1. yttrium manganese chromium silicide (Y2Mn3CrSi4) [P-4m2, No. 115]: SevenNet-l3i5 (machine-learned potential) enthalpy of formation -0.61 eV/atom
2. intermetallic MgAg5 [C2/m, No. 12]: r2SCAN meta-GGA theoretical density 8.971 g/cc, mean distance to the closest neighbouring atom 2.893 angstrom, unit cell dimension a 9.182 angstrom, b-axis length 4.141 angstrom, cell parameter along the c axis 5.789 angstrom, lattice angle β of the conventional cell 108.6 °
3. C26H20N2O4Se4 [C2/c, No. 15]: rVV10 volume per atom 11.1 Å3/atom
4. potassium titanium nitride (K2TiN2) [P-3m1, No. 164], -1.2% biaxial strain in the (0001) plane: rev-vdW-DF2 DOS near EF (about ±0.2 eV) 0.443 states/eV per atom, E_strain 2.893 meV atom⁻¹, mean in-plane normal stress in the tension-positive convention -2.262 GPa
5. CaPbC2O6 [R-3]: MACE-MPA-0 (machine-learned potential) volume per atom 14.0 Å3/atom
6. intermetallic Mn2Ni3 [R-3m, No. 166], -2.4% biaxial strain in the (10-10) plane: MEAM (force field) volume per atom 11.2 Å3/atom
7. intermetallic Ru2RhAgAl6 [Amm2, No. 38]: HSE06 hybrid DFT DOS near EF (about ±0.2 eV) 0.240 states/eV per atom
8. intermetallic LaPt3 [Pm-3m, No. 221]: DFT (PBEsol) DOS near EF (about ±0.2 eV) 0.593 states/eV per atom, mean Fermi velocity ⟨vF⟩ 4.543 10⁵ m/s
9. intermetallic CaPd5AlGa [Cmmm, No. 65]: MS2 DOS near EF (about ±0.4 eV) 0.340 states/eV per atom
10. nickel thallium phosphide (Ni5TlP) [P4/mmm, No. 123]: PBEsol+DMFT maximum long-time d-shell magnetic moment in the paramagnetic phase 0.058 Bohr magnetons, largest instantaneous d-shell magnetic moment 0.986 Bohr magnetons, quasiparticle mass enhancement 1/Z 1.398
11. intermetallic Co4PtNi [P-6m2, No. 187]: DFT (PBEsol) DOS near EF (about ±0.2 eV) 0.797 states/eV per atom, spin polarization ratio near the Fermi energy -59.22 %, maximum site-projected spin moment 1.734 Bohr magnetons, local orbital moment on the most magnetic species 0.076 Bohr magnetons
12. ordered Zn0.5Cd0.5InF3 [P4/mmm, No. 123], at 3 GPa: mBEEF volume per atom 15.7 Å3/atom
13. Na5CuN2 [I4/mmm]: mBEEF DOS near EF (about ±0.2 eV) 0.307 states/eV per atom
14. lanthanum iron cobalt oxide (La2FeCoO6) [R-3, No. 148]: r2SCAN meta-GGA net spin moment 0.50 μB per atom
15. intermetallic CdGa3 [Cmmm, No. 65]: DFT-LDA (remark: doubtful: it includes the strain energy of another functional's geometry) enthalpy of formation 0.06 eV/atom
16. beryllium copper gallium selenide (BeCuGaSe3) [Cc, No. 9], -0.5% biaxial strain in the (001) plane: r2SCAN meta-GGA volume per atom 20.1 Å3/atom